Computed values

Within r2SCAN, interstitial H near the interface of SiO2 on relaxed Si0.25Ge0.75(001) (8.7 Å into the Si0.25Ge0.75 from interface 1, bonded to 1 Ge + 1 Si at charge +1, bonded to 1 Si at charge -1) (remark: one site in one model; its depth differs with its charge; the same calculation in HSE06 missed its lab check) is found to have an E(+1/-1) − E_V, with E_V of Si0.25Ge0.75 of 0.24 eV.